Calculated properties

| formula | symmetry | system | theory | calculated band gap [eV] |
|---|---|---|---|---|
| Ti2S3Se | P3m1, no. 156 | - | LDA (VWN) | 0.00 |
| HfMoSe3Te | P3m1, no. 156 | shear strain of +3.38% between the [11-20] and [0001] directions | rSCAN | 0.00 |